DFT (r2SCAN) gives cubic CsPbCl3 (space group Pm-3m) (+1% biaxial strain in the (001) plane) an E_strained − E_unstrained of 1.089 meV/atom and an average of the two in-plane principal stresses (tension taken as positive) of 0.603 GPa.

DFT (PBEsol) predicts that HgBeSiSe4 (space group I-4) (remark: without LO-TO splitting) has a top zone-centre optical mode of 489 1/cm.

DFT (PBEsol) gives Ag2Mg2Sr (space group I4/mmm) a cell volume per atom of 24.2 Å3/atom.

DFT (r2SCAN) predicts that Zr6HfN7 (space group R-3m) (under 6 GPa pressure) has a lattice parameter a of 3.209 Å, a cell parameter along the c axis of 55.26 Å, a mass density of 8.329 g/cc, an average distance from each atom to its closest neighbor of 2.264 Å, a shortest bond length from Hf to its first coordination sphere of 2.233 Å and a longest Hf–neighbour distance in the first coordination sphere of 2.233 Å.